{"compound": "orthorhombic Au3Ag5Rh", "space_group": "No. 44", "method": "r2SCAN meta-GGA", "mean Ag–neighbor distance (12 nearest neighbors) [Å]": 2.886}